DFT results

Crystal & Space group & Functional & Result \\
\hline
yttrium scandium fluoride (YSc2F9) & #164 & PET-MAD-S 1.6+D3(BJ) (machine-learned potential) & VRH shear modulus G 36.81 GPa; Young's modulus (Voigt–Reuss–Hill average) 97.13 GPa; highest Γ-point phonon frequency of the simulation cell 643.3 1/cm; alloy formation enthalpy from the Pm-3m parent compounds ScF3 and YF3 0.966 meV/atom; ν_VRH 0.319; polycrystalline longitudinal sound velocity 7.103 km s⁻¹ \\
hafnium vanadium oxide (HfVO4) & #7 & PET-OMat-S (machine-learned potential) & VRH shear modulus G 91.81 GPa; Young's modulus (Voigt–Reuss–Hill average) 239.3 GPa; ν_VRH 0.303; polycrystalline longitudinal sound velocity 6.607 km s⁻¹; isotropic aggregate VS 3.512 km s⁻¹; Debye temperature (elastic) 526.8 K \\
Be2BrCl3 & #8 & PET-OMAD-S+D3(BJ) (machine-learned potential) & VRH shear modulus G 7.77 GPa; Young's modulus (Voigt–Reuss–Hill average) 19.36 GPa; highest Γ-point phonon frequency of the simulation cell 681.9 1/cm; alloy formation enthalpy from the Ibam parent compounds BeCl2 and BeBr2 1.878 meV/atom; ν_VRH 0.246 \\
Al3Ga2InAs2P4 & #1 & MACE-MPA-0+D3(BJ) (machine-learned potential) & VRH shear modulus G 39.97 GPa; Young's modulus (Voigt–Reuss–Hill average) 104.2 GPa; highest Γ-point phonon frequency of the simulation cell 418.2 1/cm; alloy formation enthalpy from the Cm parent compounds InGa2Al3P6 and InGa2Al3As6 -1.959 meV/atom; ν_VRH 0.303; empirical Vickers hardness estimate 6.035 GPa \\
Zr5Hf3C2N6 & #6 & PET-OMAD-S (machine-learned potential) & VRH shear modulus G 145.8 GPa; Young's modulus (Voigt–Reuss–Hill average) 363.0 GPa; highest Γ-point phonon frequency of the simulation cell 631.7 1/cm; alloy formation enthalpy from the R-3m parent compounds Hf4CN3 and Zr4CN3 1.477 meV/atom; ν_VRH 0.244; polycrystalline longitudinal sound velocity 6.694 km s⁻¹ \\
ZnCd3Te2Se2 & #35 & GGA-PBEsol & VRH shear modulus G 14.90 GPa; Young's modulus (Voigt–Reuss–Hill average) 40.61 GPa; highest Γ-point phonon frequency of the simulation cell 205.8 1/cm; alloy formation enthalpy from the P-43m parent compounds Cd3ZnSe4 and Cd3ZnTe4 14.90 meV/atom; ν_VRH 0.363; polycrystalline longitudinal sound velocity 3.493 km s⁻¹ \\
Fe2CoNi intermetallic & #123 & MACE-MPA-0 (machine-learned potential) & VRH shear modulus G 57.31 GPa; Young's modulus (Voigt–Reuss–Hill average) 153.2 GPa; C11 190.5 GPa; C12 116.3 GPa; C13 153.3 GPa; C33 199.6 GPa \\
SnSiGe2O8 & #2 & SevenNet-0 (machine-learned potential) & VRH shear modulus G 118.2 GPa; Young's modulus (Voigt–Reuss–Hill average) 299.1 GPa; highest Γ-point phonon frequency of the simulation cell 801.7 1/cm; alloy formation enthalpy from the P21/c parent compounds SnGeO4 and SiGeO4 33.21 meV/atom; ν_VRH 0.266; polycrystalline longitudinal sound velocity 7.967 km s⁻¹ \\